- NH3 adsorbed on Ir(111), with a quarter layer of O in fcc hollows (2×2), coverage 0.98 per nm², intact: vdW-DF2 shortest bond from adsorbate N to surface Ir 2.23 Å